According to HSE, a Mg_Hf center in monoclinic hafnia (q = +1, spin S = 1/2) has a dNN(Mg–O) of 2.02 Å, a Mg–O stretching force constant for the nearest O atom of 3.6 eV/Å², a Mg–O distance to the 2nd nearest O atom of 2.03 Å, a k_stretch(Mg–O) for the 2nd closest O atom to Mg of 2.9 eV/Å², a 3rd shortest Mg–O interatomic distance of 2.04 Å and a k_stretch(Mg–O) for the 3rd nearest O of 5.6 eV/Å².